DFT results

Formula  Space group  Case  Method  Calculated band gap [eV]
HfSnO4  P-3m1  under biaxial strain of +2% in the (0001) plane, other dimensions fixed  GLLB-SC  3.89
NaScZn4N4  P2/m  -  DFT-PBEsol  0.86